Computed values

Q: What does r2SCAN+D3(BJ)-ATM give for Al4B4N4As3P (space group P-6m2) (+3% biaxial strain in the (0001) plane) (remark: without LO-TO splitting)?
A: The highest zone-center phonon is 909 cm-1.